Computed values

Y6WO12 (space group R-3) / r²SCAN / RMS displacement per Cartesian direction of O atoms at 0 K 5.5 pm / RMS displacement per Cartesian direction of O atoms at 300 K 8.0 pm / RMS displacement per Cartesian direction of Y atoms at 0 K 3.5 pm / RMS displacement per Cartesian direction of Y atoms at 300 K 6.8 pm / RMS displacement per Cartesian direction of W atoms at 0 K 2.7 pm / RMS displacement per Cartesian direction of W atoms at 300 K 5.6 pm
BaSr3Ti4O12 (space group I4mm) / r²SCAN / RMS displacement per Cartesian direction of O atoms at 0 K 5.9 pm / RMS displacement per Cartesian direction of O atoms at 300 K 8.8 pm / RMS displacement per Cartesian direction of Ti atoms at 0 K 3.9 pm / RMS displacement per Cartesian direction of Ti atoms at 300 K 6.6 pm / RMS displacement per Cartesian direction of Sr atoms at 0 K 4.2 pm / RMS displacement per Cartesian direction of Sr atoms at 300 K 8.9 pm
Bi2Al4O9 (space group Pbam) / r²SCAN / RMS displacement per Cartesian direction of O atoms at 0 K 5.4 pm / RMS displacement per Cartesian direction of O atoms at 300 K 7.9 pm / RMS displacement per Cartesian direction of Al atoms at 0 K 4.2 pm / RMS displacement per Cartesian direction of Al atoms at 300 K 6.2 pm / RMS displacement per Cartesian direction of Bi atoms at 0 K 3.0 pm / RMS displacement per Cartesian direction of Bi atoms at 300 K 7.0 pm
Cu2ZnSiTe2S2 (space group C2) / r²SCAN / RMS displacement per Cartesian direction of Zn atoms at 0 K 4.9 pm / RMS displacement per Cartesian direction of Zn atoms at 300 K 11.3 pm / RMS displacement per Cartesian direction of Te atoms at 0 K 3.8 pm / RMS displacement per Cartesian direction of Te atoms at 300 K 9.3 pm
orthorhombic germanium monosulfide / r²SCAN / RMS displacement per Cartesian direction of S atoms at 0 K 5.5 pm / RMS displacement per Cartesian direction of S atoms at 300 K 11.2 pm / RMS displacement per Cartesian direction of Ge atoms at 0 K 4.8 pm / RMS displacement per Cartesian direction of Ge atoms at 300 K 11.7 pm
TiSn3O8 (space group Immm) / r²SCAN / RMS displacement per Cartesian direction of O atoms at 0 K 5.3 pm / RMS displacement per Cartesian direction of O atoms at 300 K 7.2 pm / RMS displacement per Cartesian direction of Ti atoms at 0 K 3.8 pm / RMS displacement per Cartesian direction of Ti atoms at 300 K 6.2 pm / RMS displacement per Cartesian direction of Sn atoms at 0 K 2.9 pm / RMS displacement per Cartesian direction of Sn atoms at 300 K 5.4 pm
Ag2SnGeS4 (space group Pmn2_1) / r²SCAN / RMS displacement per Cartesian direction of Sn atoms at 0 K 4.6 pm / RMS displacement per Cartesian direction of Sn atoms at 300 K 13.3 pm
wurtzite GaN (space group P63mc) / r²SCAN / RMS displacement per Cartesian direction of N atoms at 0 K 4.8 pm / RMS displacement per Cartesian direction of N atoms at 300 K 6.2 pm / RMS displacement per Cartesian direction of Ga atoms at 0 K 3.5 pm / RMS displacement per Cartesian direction of Ga atoms at 300 K 5.8 pm
SbSiTe3 (space group R-3) / r²SCAN / RMS displacement per Cartesian direction of Si atoms at 0 K 5.2 pm / RMS displacement per Cartesian direction of Si atoms at 300 K 11.9 pm / RMS displacement per Cartesian direction of Sb atoms at 0 K 4.4 pm / RMS displacement per Cartesian direction of Sb atoms at 300 K 13.3 pm / RMS displacement per Cartesian direction of Te atoms at 0 K 4.3 pm / RMS displacement per Cartesian direction of Te atoms at 300 K 12.6 pm
Ca2GeO4 (space group Pnma) / r²SCAN / RMS displacement per Cartesian direction of O atoms at 0 K 5.7 pm / RMS displacement per Cartesian direction of O atoms at 300 K 8.7 pm / RMS displacement per Cartesian direction of Ca atoms at 0 K 4.7 pm / RMS displacement per Cartesian direction of Ca atoms at 300 K 8.4 pm / RMS displacement per Cartesian direction of Ge atoms at 0 K 3.6 pm / RMS displacement per Cartesian direction of Ge atoms at 300 K 7.1 pm
Ca2Ga2SiO6(OH)2 (space group I-42m) / r²SCAN / RMS displacement per Cartesian direction of Ca atoms at 0 K 5.0 pm / RMS displacement per Cartesian direction of Ca atoms at 300 K 9.5 pm / RMS displacement per Cartesian direction of Ga atoms at 0 K 3.8 pm / RMS displacement per Cartesian direction of Ga atoms at 300 K 7.5 pm
Ge2SeS (space group P2_1/m) / r²SCAN / RMS displacement per Cartesian direction of S atoms at 0 K 5.5 pm / RMS displacement per Cartesian direction of S atoms at 300 K 11.8 pm / RMS displacement per Cartesian direction of Ge atoms at 0 K 4.9 pm / RMS displacement per Cartesian direction of Ge atoms at 300 K 12.5 pm / RMS displacement per Cartesian direction of Se atoms at 0 K 4.6 pm / RMS displacement per Cartesian direction of Se atoms at 300 K 11.9 pm
Mg2CdS3 (space group Fdd2) / r²SCAN / RMS displacement per Cartesian direction of Mg atoms at 0 K 6.0 pm / RMS displacement per Cartesian direction of Mg atoms at 300 K 11.4 pm / RMS displacement per Cartesian direction of S atoms at 0 K 5.4 pm / RMS displacement per Cartesian direction of S atoms at 300 K 10.8 pm / RMS displacement per Cartesian direction of Cd atoms at 0 K 4.6 pm / RMS displacement per Cartesian direction of Cd atoms at 300 K 12.4 pm
Mg2(BO3)F (space group Pnma) / r²SCAN / RMS displacement per Cartesian direction of Mg atoms at 0 K 5.0 pm / RMS displacement per Cartesian direction of Mg atoms at 300 K 7.5 pm
Cu2BeSnTe4 (space group I-4) / r²SCAN / RMS displacement per Cartesian direction of Be atoms at 0 K 7.2 pm / RMS displacement per Cartesian direction of Be atoms at 300 K 11.4 pm / RMS displacement per Cartesian direction of Cu atoms at 0 K 5.2 pm / RMS displacement per Cartesian direction of Cu atoms at 300 K 12.4 pm / RMS displacement per Cartesian direction of Sn atoms at 0 K 3.9 pm / RMS displacement per Cartesian direction of Sn atoms at 300 K 10.0 pm
AgCuGa2Se4 (space group I-4) / r²SCAN / RMS displacement per Cartesian direction of Cu atoms at 0 K 5.6 pm / RMS displacement per Cartesian direction of Cu atoms at 300 K 14.1 pm / RMS displacement per Cartesian direction of Ga atoms at 0 K 4.4 pm / RMS displacement per Cartesian direction of Ga atoms at 300 K 10.4 pm / RMS displacement per Cartesian direction of Se atoms at 0 K 4.3 pm / RMS displacement per Cartesian direction of Se atoms at 300 K 10.5 pm